Calculated properties

MgSe (space group I4_1md, #109) | r2SCAN+rVV10 | volume: 34 Å³ per atom
Ga4CoV5 (space group P4/m, #83) | DFT-r2SCAN | volume: 14 Å³ per atom